Calculated properties

Task: estimate the HSE06 hybrid DFT result for a (001) film of TiGe (about 9 Å thick, with Hf for the outermost Ti).
Answer: computed bandgap 0.0 eV

Q: What does RS-DDH give for CsRbC2O2 (Cmcm)?
A: The computed bandgap is 4.8 eV.